DFT results

Compound, Space group, System, Theory, Remark, Result
Al at the Σ27 (115)[1-10] symmetric tilt grain boundary in fcc Cu, -, "substitutional at Cu site, 1.0 solute atoms/nm²", DFT-r2SCAN, may depend on the cell's size, "d_min(Al-Cu) 2.54 Å; net Bader charge of the Al solute atom 1.55 e; segregation-induced normal expansion of the grain boundary, relative to the undecorated boundary 0.01 Å"
capture of a free electron by vapor-phase AlCl₂(AsH₃) with dissociation to AlCl₂⁻ + AsH₃, -, -, CCSD(T)//ωB97X-D3(BJ), not checked against measurements, thermodynamic energy threshold E_thr at 0 K -1.96 eV
m-HfO₂(001) between two Ti₃AlC(001) contacts, -, "O on C's site (2.1 Å into the electrode from the electrode's outer plane; nearest its centre are O at 0.0 Å, Ti at 2.0 Å and Ti at 2.0 Å) in a stack", PBEsol on r2SCAN geometries, atoms' shifts narrowly missed their lab check; one small model of the interface; the stack's own moments are left out, "defect-induced Al 2p XPS binding energy shift in the initial-state approximation, averaged over 2 atoms located 3.5 Å from the center of the defect 0.04 eV; defect-induced Al 2p XPS binding energy shift in the initial-state approximation, averaged over 4 atoms located 3.6 Å from the center of the defect 0.02 eV; defect-induced C 1s XPS binding energy shift in the initial-state approximation, averaged over 2 atoms located 4.0 Å from the center of the defect 0.03 eV"
single gas-phase pair of neutral F and V atoms, -, "lowest-lying state found, measured from the free-atom dissociation limit", scalar-relativistic LDA, not checked against measurements, interaction potential at an internuclear distance of 0.125 Å 10235.9 eV; interaction potential at an internuclear distance of 0.15 Å 7455.1 eV; interaction potential at an internuclear distance of 0.2 Å 4276.0 eV; interaction potential at an internuclear distance of 0.25 Å 2651.3 eV; interaction potential at an internuclear distance of 0.3 Å 1758.5 eV; interaction potential at an internuclear distance of 0.35 Å 1232.7 eV
amorphous InGaZnO₄ (a-InGaZnO₄), -, "O atom (bonded to 1 In, 1 Ga and 1 Zn; 2.56 Å from the defect) at interstitial H (charge +1; as a hydroxyl; nearest metals Ga at 2.4 Å, Zn at 2.4 Å, Zn at 2.5 Å, Zn at 2.8 Å and Ga at 2.9 Å)", LAK on r2SCAN geometries, such values missed their lab check; a learned potential made the glass, NQCC C_Q for ¹⁷O -2.72 MHz
"wurtzite-phase AlN in which 25% of the cations are replaced by magnesium and 25% by zirconium, with the substituents filling neighboring basal cation layers one by one", -, "Al₂₄Mg₁₂Zr₁₂N₄₈ periodic cell, no epitaxial constraint, relaxed lattice, free of domain walls", DFT-PBEsol, the same calculation in r2SCAN+rVV10 missed its lab check, "piezoelectric modulus d33 13.9 pm/V; piezoelectric modulus d31 -5.9 pm/V; piezoelectric modulus d15 -8.1 pm/V; film piezoelectric modulus d33,f under substrate clamping, along c 7.53 pm/V"
α-cristobalite SiO₂ (101) with silanol number αOH = 4.9 nm⁻² (single silanols), -, "C atom (in a molecule with no bond to the surface; bonded to H and 2 O) of intact adsorbed HCOOH, adsorbate coverage of 0.61 per nm²", r2SCAN ΔSCF on r2SCAN+rVV10 geometries, not checked against measurements, initial-state part of the C 1s shift (relative to C bonded to H and 2 O in gaseous HCOOH) 0.86 eV
Mo2C, Pbcn, "Ru migration by the vacancy mechanism, on Mo's site, paired with a vacancy of Mo, axes a < c < b", optB86b-vdW on r2SCAN geometries, the same calculation in r2SCAN missed its lab check; a lower path may be missing, diffusion activation energy at constant vacancy concentration 2.35 eV
F_O in amorphous In-Ga-Zn-O (In:Ga:Zn = 2:2:1), -, "O site with bonds to Ga (1.83, 1.99 Å) and In (2.14 Å) before defect formation, εF at the CBM, μ = ½E(F₂) and ½E(O₂)", HISS, a learned potential made the glass; not checked against measurements; one site in one model, energy of formation for charge state +1 -0.65 eV; energy of formation for charge state -1 0.49 eV
orthorhombic RuSb, Pnma, "single-crystalline, (100) top surface, I ∥ [010], specularity parameter p = 0 at all surfaces", r2SCAN + a Boltzmann size-effect model, not checked against measurements; its bulk resistivity comes from a calculation that missed its lab check, electrical resistivity as a 5 nm thin film at 295 K 40.9 uOhm cm; electrical resistivity as a 10 nm thin film at 295 K 38.1 uOhm cm; electrical resistivity as a 20 nm thin film at 295 K 36.8 uOhm cm
tetragonal strontium titanate, -, "vacancy on the Sr sublattice, charge -1, spin 1/2, about C1 symmetry, nucleus: Ti with 6 O at 1.85 to 2.08 Å, 2.08 Å from the atom with the most spin, mean of 2 alike", DFT-HSE06, this charge is never the stable one; some of the distortion may be the host's own, "isotropic hyperfine parameter a for ⁴⁷Ti 3.23 MHz; axial component of the ⁴⁷Ti hyperfine tensor, (A∥ − a_iso)/2 -0.15 MHz; nuclear quadrupole coupling constant CQ of ⁴⁷Ti 10.0 MHz; asymmetry parameter η 0.25; ∫(ρ↑ − ρ↓) dV over the atom's Voronoi cell -0.023 electrons; PAW-sphere s spin population of the atom -0.001 electrons"
outward migration of carbon at Ru(0001), -, "from the preferred subsurface site in the top 2.15 Å to the preferred adsorption site, at 1.7 C atoms per nm²", r2SCAN+rVV10 on rescaled rev-vdW-DF2 geometries, -, zero-point-exclusive overall barrier height 0.36 eV
amorphous In-Ga-Zn oxide (In:Ga:Zn = 2:1:1), -, "O atom (bonded to 2 In and 1 Zn; to 2 In and 2 Zn without the defect; 3.34 Å from the defect) at an O vacancy holding two H (charge 0; as two H on metals; the missing O was bonded to 4 In; nearest metals In at 1.9 Å, In at 2.4 Å, In at 2.6 Å, In at 3.5 Å and In at 3.6 Å)", LAK on r2SCAN geometries, such values missed their lab check; a learned potential made the glass; includes a lasting rearrangement of the glass, NQCC C_Q for ¹⁷O 4.18 MHz
0.25 ML O(fcc)/Ir(111)-(2×2), -, "surface Ir atom (bonded to 9 Ir, and to O of the adsorbate; 1.2 Å below the adsorbate-free surface's top heavy atom) beside intact adsorbed O3, adsorbate coverage of 0.98 per nm²", r2SCAN ΔSCF on r2SCAN+rVV10 geometries, "at best metastable, as a reacted form is lower", "Ir 4f7/2 core-level binding energy (CLBE, Fermi-level reference, aligned to one measured peak) 60.78 eV; Ir 4f7/2 binding energy shift relative to the substrate peak -0.03 eV; Ir 4f7/2 core-level shift excluding final-state screening, relative to the same line of the substrate -0.10 eV; ΔBE_final(Ir 4f7/2) vs. substrate peak 0.07 eV"
gaseous LaF, -, -, PBE0-D3(BJ), -, "d(La-F), centre to ligand 2.025 Å; intrinsic atomic orbital charge on the central La 0.42 e; Bader charge of the central La atom 0.74 e"
β-silicon carbide, -, "B dopant on a Si site, 3C polytype, charge 0, spin 1/2, about C3v symmetry, nucleus: B with 3 C at 1.65 to 1.66 Å, part of the defect, 2.42 Å from the atom with the most spin", r2SCAN on HSE06 geometries, -, ¹¹B nuclear quadrupole coupling eQV_zz/h 3.73 MHz; ∫(ρ↑ − ρ↓) dV over the atom's Voronoi cell 0.019 electrons
the product complex of the gas-phase silylation RhCp(CO)2 + SiH4 → Rh(SiH3)(CO)2 + CpH, -, singlet, r2SCAN-D4//ωB97X-D3(BJ), not checked against measurements, enthalpy relative to the separated reactants at 298 K 18.2 kJ/mol
antiparallel bilayer of GaS on H-MoTe2 in AbA CbbC stacking, -, "registry given bottom first, anions in caps, strained to a shared lattice constant a", rev-vdW-DF2, not checked against measurements; sensitive to the choice of valence shells, energy relative to AbA BaaB stacking 12.43 meV per unit cell; interlayer separation measured between the facing planes of atoms 3.342 Å
Gd-substituted polar orthorhombic ZrO₂ with Gd on 18.8% of cation sites and 4.69% of the O sites vacant to compensate it, -, "fully relaxed (zero stress), one Zr₂₆Gd₆O₆₁ SQS realization, single ferroelectric domain, Voigt axes 1 ∥ long lattice vector and 3 ∥ P counted from fluorite", r2SCAN+rVV10, not checked against measurements; the polar phase is strongly distorted; a more distorted form of the stress-free polar phase is lower; linear only in small strains; functionals disagree widely, "piezoelectric modulus d33 -1.1 pm/V; film piezoelectric modulus d33,f under substrate clamping, along c -1.14 pm/V"
H⁻ production by DEA to gas-phase SiHClBr₂ with SiClBr₂ as the neutral fragment, -, -, ωB97M-V//ωB97X-D3(BJ), not checked against measurements, thermodynamic energy threshold E_thr at 0 K 3.05 eV
Si-terminated IrSi(011) slab (axes b < a < c) carrying adsorbed SiH₂F, -, -, optB88-vdW//rev-vdW-DF2, "the same calculation in rev-vdW-DF2 missed its lab check; some starts fell apart, so it may be short-lived", "energy of formation from HF(g), SiH₄(g) and H₂(g) -2.58 eV"
NF₃ on an otherwise clean Pt(111) surface, -, 0.94 intact molecules per nm², vdW-DF2, "the same calculation in r2SCAN+rVV10 missed its lab check; at best metastable, as a reacted form is lower in r2SCAN+rVV10", "adsorption energy, negative when adsorption is favourable -0.18 eV"
rhombohedral yttrium oxyfluoride, R3̄m, As dopant on an Y site, r2SCAN with HSE06 band edges, the host's gap may be too narrow, ε(2+/0) − Ev 2.47 eV; Ec − ε(2+/0) 4.17 eV; ε(0/2−) − Ev 4.83 eV; Ec − ε(0/2−) 1.81 eV
bond scission in a free V(CF₃)Cl₃ molecule to form VCl₃ and CF₃, -, -, PBE0-D3(BJ)//ωB97X-D3(BJ), not checked against measurements, dissociation energy at 0 K 1.46 eV